First-principles data

Calculations on NbRuMo4 in Cmm2 with r²SCAN yield a magnetic moment per atom of 0.17 μ_B/atom.
Calculations on Ti3Cu4 in I4/mmm (-0.5% uniaxial strain along [001]) with HISS yield a magnetic moment per atom of 0.09 μ_B/atom.
With r²SCAN+rVV10, we obtain for HfMoNi2Ge4 in P4mm a magnetic moment per atom of 0.11 μ_B/atom.
Calculations on CuAl2-type FeGe2 (-2.4% uniaxial strain along [001], other dimensions held) with PBEsol+SOC yield a magnetic moment per atom of 0.40 μ_B/atom.